* BaPd2Bi2 [P21/m]: r²SCAN+rVV10 magnetic moment per atom 0.00 μB/atom
* copper(I) antimonide [Cmcm, orthorhombic]: r2SCAN magnetic moment per atom 0.00 μB/atom
* La$_{3}$GdNi$_{4}$ [P3m1, trigonal]: r2SCAN magnetic moment per atom 0.00 μB/atom
* barium hexafluoroiridate(IV) [R-3, rhombohedral]: r2SCAN (remark: the magnetic order is undecided) magnetic moment per atom 0.12 μB/atom